DFT results

SnNTe (P21/c) / r²SCAN+rVV10 / number of electrons in occupied 5s states per Sn atom 1.9 / mean energy of the filled tin 5s states measured from the valence band edge -6.41 eV / number of electrons in occupied 5p states per Sn atom 1.9 / mean energy of the filled tin 5p states measured from the valence band edge -3.44 eV / number of electrons in occupied 2p states per N atom 3.0 / mean energy of the filled nitrogen 2p states measured from the valence band edge -7.92 eV
GaLaPdPt (#187) / DFT (r2SCAN) / number of electrons in occupied 5d states per Pt atom 9.0 / centre of gravity of the occupied Pt 5d states with respect to the Fermi energy -3.54 eV / number of electrons in occupied 4s states per Ga atom 1.2 / centre of gravity of the occupied Ga 4s states with respect to the Fermi energy -7.01 eV / number of electrons in occupied 4p states per Ga atom 2.1 / centre of gravity of the occupied Ga 4p states with respect to the Fermi energy -3.24 eV
C<sub>12</sub>H<sub>8</sub>N<sub>2</sub>O<sub>6</sub>U (#9) / r²SCAN+rVV10 / number of electrons in occupied 5f states per U atom 2.6 / mean energy of the filled uranium 5f states measured from the valence band edge -1.76 eV / number of electrons in occupied 2p states per C atom 2.6 / mean energy of the filled carbon 2p states measured from the valence band edge -4.64 eV / number of electrons in occupied 2p states per O atom 4.5 / mean energy of the filled oxygen 2p states measured from the valence band edge -2.71 eV
ClHLi<sub>2</sub>O (#62) / DFT (r2SCAN) / number of electrons in occupied 2p states per O atom 5.3 / mean energy of the filled oxygen 2p states measured from the valence band edge -1.43 eV / number of electrons in occupied 1s states per H atom 0.3 / mean energy of the filled hydrogen 1s states measured from the valence band edge -4.16 eV / number of electrons in occupied 3p states per Cl atom 5.8 / mean energy of the filled chlorine 3p states measured from the valence band edge -1.13 eV
Y2Pt2Ge (C2/c) / DFT (r2SCAN) / number of electrons in occupied 4p states per Ge atom 3.1 / centre of gravity of the occupied Ge 4p states with respect to the Fermi energy -3.33 eV
Cl<sub>3</sub>K<sub>2</sub>N<sub>3</sub>O<sub>5</sub>Ru (#11) / DFT (r2SCAN) / number of electrons in occupied 3p states per K atom 6.0 / mean energy of the filled potassium 3p states measured from the valence band edge -11.49 eV / number of electrons in occupied 4d states per Ru atom 6.3 / mean energy of the filled ruthenium 4d states measured from the valence band edge -2.31 eV / number of electrons in occupied 2p states per N atom 2.6 / mean energy of the filled nitrogen 2p states measured from the valence band edge -7.42 eV
Mg3Pt12Al (P4/mmm) / DFT (r2SCAN) / number of electrons in occupied 5d states per Pt atom 9.0 / centre of gravity of the occupied Pt 5d states with respect to the Fermi energy -3.39 eV / number of electrons in occupied 3p states per Al atom 2.1 / centre of gravity of the occupied Al 3p states with respect to the Fermi energy -5.03 eV
B<sub>4</sub>TaTi (#119) / DFT (r2SCAN) / number of electrons in occupied 3d states per Ti atom 2.9 / centre of gravity of the occupied Ti 3d states with respect to the Fermi energy -3.76 eV / number of electrons in occupied 5d states per Ta atom 3.9 / centre of gravity of the occupied Ta 5d states with respect to the Fermi energy -5.07 eV / number of electrons in occupied 2p states per B atom 2.5 / centre of gravity of the occupied B 2p states with respect to the Fermi energy -6.14 eV